Computed values

Formula & Space group & Case & Method & Remark & Result \\
\hline
CdBeTe2 & I-42d & Co incorporated on the Cd sublattice (Co_Cd) & r2SCAN+rVV10 with HSE06 band edges & - & (0/-) CTL above the VBM 1.50 eV; (0/-) CTL below the CBM 1.24 eV \\
Cd5SeS4 & R3m & Se self-interstitial (Se_i) & r2SCAN+rVV10 with HSE06 band edges & - & (2+/+) CTL above the VBM 0.05 eV; (2+/+) CTL below the CBM 1.66 eV; (+/0) CTL above the VBM 0.34 eV; (+/0) CTL below the CBM 1.37 eV \\
zircon-type YVO4 & - & Si incorporated on the vanadium sublattice (Si_V) & HSE06 & further charges may be stable & (0/-) CTL above the VBM 0.99 eV; (0/-) CTL below the CBM 3.58 eV \\
NaCdAs & Pnma & Cd-on-As antisite defect (Cd_As) & r2SCAN with HSE06 band edges & - & (+/0) CTL above the VBM 0.23 eV; (+/0) CTL below the CBM 0.00 eV \\
MgHgCd2Se4 & I-42m & Li on Mg's site & HSE06 & - & (+/-) CTL above the VBM 0.50 eV; (+/-) CTL below the CBM 1.10 eV \\
HfO2 & Pca21 & Al on Hf's site next to Al on Hf's site & r2SCAN & the host may rearrange around Al_Hf–Al_Hf(0) & (0/2-) CTL above the VBM 0.79 eV \\
Cd4Se3S & Pmn21 & S-on-Cd antisite defect (S_Cd), site 2a at 0 0.83 0.48 & DD-RSH-CAM & further charges may be stable & (2+/+) CTL above the VBM 0.33 eV; (2+/+) CTL below the CBM 1.92 eV; (+/0) CTL above the VBM 0.77 eV; (+/0) CTL below the CBM 1.48 eV; (0/2-) CTL above the VBM 1.87 eV; (0/2-) CTL below the CBM 0.38 eV \\
Cu2ScInO4 & P-3m1 & N on O's site, site 2d at 1/3 2/3 0.41 & HSE06 & further charges may be stable & (0/-) CTL above the VBM 0.43 eV; (0/-) CTL below the CBM 1.68 eV \\
4H-SiC & P63mc & Sc incorporated on the C sublattice (Sc_C), site 2b at 1/3 2/3 0.44 & DD-RSH-CAM & further charges may be stable & (3+/2+) CTL above the VBM 0.70 eV; (3+/2+) CTL below the CBM 2.66 eV; (2+/+) CTL above the VBM 1.16 eV; (2+/+) CTL below the CBM 2.20 eV; (+/0) CTL above the VBM 2.91 eV; (+/0) CTL below the CBM 0.45 eV \\
MgGeTeO6 & P-31c & Ge-on-Mg antisite defect (Ge_Mg) & HSE06 & further charges may be stable & (2+/0) CTL above the VBM 2.97 eV; (2+/0) CTL below the CBM 1.75 eV \\
Li8TaNb7O24 & R3 & Ta vacancy defect (Vac_Ta) & DD-RSH-CAM & further charges may be stable & (3+/0) CTL above the VBM 2.33 eV; (3+/0) CTL below the CBM 3.88 eV; (0/-) CTL above the VBM 3.06 eV; (0/-) CTL below the CBM 3.14 eV; (-/5-) CTL above the VBM 3.15 eV; (-/5-) CTL below the CBM 3.06 eV \\
Al2TeSe2 & I41md & Se vacancy & r2SCAN+rVV10 with HSE06 band edges & - & (2+/0) CTL above the VBM 0.87 eV; (2+/0) CTL below the CBM 2.41 eV; (0/-) CTL above the VBM 2.02 eV; (0/-) CTL below the CBM 1.26 eV; (-/2-) CTL above the VBM 2.60 eV; (-/2-) CTL below the CBM 0.68 eV \\
Ag2CdSiTeSe3 & Cm & Te vacancy defect (Vac_Te) & DD-RSH-CAM & - & (2+/0) CTL above the VBM 0.51 eV; (2+/0) CTL below the CBM 1.00 eV; (0/-) CTL above the VBM 1.17 eV; (0/-) CTL below the CBM 0.34 eV; (-/2-) CTL above the VBM 1.33 eV; (-/2-) CTL below the CBM 0.19 eV \\
Ba2ZnSi2O7 & C2/c & Al incorporated on the Si sublattice (Al_Si) & HSE06 & further charges may be stable & (+/0) CTL above the VBM 0.52 eV; (+/0) CTL below the CBM 5.39 eV; (0/-) CTL above the VBM 0.97 eV; (0/-) CTL below the CBM 4.95 eV \\
Rb2SrThS4 & P2/m & La incorporated on the Sr sublattice (La_Sr) & r2SCAN+rVV10 with HSE06 band edges & further charges may be stable & (+/0) CTL above the VBM 2.89 eV; (+/0) CTL below the CBM 0.32 eV \\
Cu2BeSiSe4 & I-42m & Si vacancy defect (Vac_Si) & r2SCAN with HSE06 band edges & further charges may be stable & (2+/+) CTL above the VBM 0.05 eV; (2+/+) CTL below the CBM 1.65 eV; (+/0) CTL above the VBM 0.08 eV; (+/0) CTL below the CBM 1.62 eV; (2-/4-) CTL above the VBM 1.37 eV; (2-/4-) CTL below the CBM 0.34 eV \\
gamma-Ca2SiO4 & - & Si self-interstitial (Si_i) & r2SCAN with HSE06 band edges & further charges may be stable & (4+/2+) CTL above the VBM 2.83 eV; (4+/2+) CTL below the CBM 3.10 eV; (2+/+) CTL above the VBM 3.45 eV; (2+/+) CTL below the CBM 2.48 eV; (+/0) CTL above the VBM 4.71 eV; (+/0) CTL below the CBM 1.22 eV \\
BaBi2B4O10 & P21/c & interstitial O & r2SCAN with HSE06 band edges & - & (2+/+) CTL above the VBM 0.64 eV; (2+/+) CTL below the CBM 4.06 eV; (+/0) CTL above the VBM 1.03 eV; (+/0) CTL below the CBM 3.67 eV; (0/2-) CTL above the VBM 2.10 eV; (0/2-) CTL below the CBM 2.60 eV \\
Li3NbO4 & P2/c & Nb-on-Li antisite defect (Nb_Li), site 2e at 0 0.09 0.25 & HSE06 & - & (2-/4-) CTL above the VBM 4.87 eV; (2-/4-) CTL below the CBM 0.61 eV \\
SrAgAsO4 & Cmcm & La incorporated on the Sr sublattice (La_Sr) & DD-RSH-CAM & - & (+/0) CTL above the VBM 5.01 eV; (+/0) CTL below the CBM 0.06 eV \\
Sn3TeSe8 & R-3m & Co on Sn's site & r2SCAN+rVV10 with HSE06 band edges & - & (0/-) CTL above the VBM 0.17 eV; (0/-) CTL below the CBM 0.13 eV \\
fluorite CaF2 & - & vacancy-O pair (Vac_Ca–O_F) & r2SCAN & O_F–v_Ca(+1) can rearrange into a lower defect; the host may rearrange around O_F–v_Ca(+1); the host may rearrange around O_F–v_Ca(-1); O_F–v_Ca can rearrange into a lower defect & (+/-) CTL above the VBM 1.36 eV \\
CuAu-ordered InAlAs2 & P-4m2 & interstitial As & r2SCAN+rVV10 with HSE06 band edges & - & (+/0) CTL above the VBM 0.74 eV; (+/0) CTL below the CBM 0.79 eV; (0/-) CTL above the VBM 0.91 eV; (0/-) CTL below the CBM 0.61 eV \\
MgGeP2 & I-42d & Li incorporated on the Mg sublattice (Li_Mg) & r2SCAN with HSE06 band edges & further charges may be stable & (0/-) CTL above the VBM 0.12 eV; (0/-) CTL below the CBM 1.99 eV \\
AlN & - & B incorporated on the N sublattice (B_N) & HSE06 & - & (4+/3+) CTL above the VBM 1.23 eV; (4+/3+) CTL below the CBM 4.37 eV; (+/0) CTL above the VBM 2.00 eV; (+/0) CTL below the CBM 3.60 eV; (0/-) CTL above the VBM 2.87 eV; (0/-) CTL below the CBM 2.73 eV \\
CaO & - & Cl incorporated on the O sublattice (Cl_O) & HSE06 & further charges may be stable & (+/0) CTL above the VBM 5.27 eV; (+/0) CTL below the CBM 0.04 eV \\
HgCd2Te3 & Cmc21 & Te vacancy defect (Vac_Te), site 4a at 0 0.17 0.37 & DD-RSH-CAM & - & (2+/0) CTL above the VBM 0.68 eV; (2+/0) CTL below the CBM 0.71 eV; (0/2-) CTL above the VBM 1.33 eV; (0/2-) CTL below the CBM 0.07 eV \\
sulvanite Cu3NbTe4 & P-43m & W incorporated on the Nb sublattice (W_Nb) & HSE06 & further charges may be stable & (+/0) CTL above the VBM 1.00 eV; (+/0) CTL below the CBM 0.52 eV; (0/-) CTL above the VBM 1.45 eV; (0/-) CTL below the CBM 0.07 eV \\
BiAl2Se4 & P4/nnc & Se vacancy defect (Vac_Se) & r2SCAN+rVV10 with HSE06 band edges & - & (2+/0) CTL above the VBM 1.39 eV; (2+/0) CTL below the CBM 1.63 eV; (0/2-) CTL above the VBM 1.77 eV; (0/2-) CTL below the CBM 1.24 eV; (2-/3-) CTL above the VBM 2.43 eV; (2-/3-) CTL below the CBM 0.59 eV \\
BaY2O4 & Pnma & Cl on O's site, site 4c at 0.38 0.25 0.52 & r2SCAN with HSE06 band edges & - & (+/0) CTL above the VBM 4.81 eV; (+/0) CTL below the CBM 0.03 eV \\
Cu2MoSe4 & P-42m & interstitial Se & r2SCAN+rVV10 with HSE06 band edges & - & (+/0) CTL above the VBM 0.42 eV; (+/0) CTL below the CBM 0.93 eV \\
KCu3Te2 & C2/m & Cu vacancy defect (Vac_Cu), site 4i at 0.09 0 0.41 & HSE06 & - & (0/-) CTL above the VBM 0.03 eV; (0/-) CTL below the CBM 1.33 eV \\